Computed values

Si2SeS3 (I41/acd) / HSE06 / calculated electronic band gap: 3.50 eV